First-principles data

[rev-vdW-DF2] tetragonal BiFeO3, ε_[100] = -1.5%, uniaxial: electron effective mass = 1.65 m_e
[HSE06+D3(BJ)] C6H6N2OSe2 (P21) (remark: doubtful): electron effective mass = 5.37 m_e
[r2SCAN] Cs1 Na1 O2 (C2/c): density = 3.802 g/cm³, mean distance to the nearest neighbour = 2.033 Å, lattice constant a = 7.219 Å, lattice constant b = 7.080 Å, lattice constant c = 6.843 Å, β of the conventional cell = 110.2 °
[r2SCAN] Al6 As5 B1 P2 (Imm2), -0.5% isotropic strain within the (001) plane: volume = 20.7 Å³/atom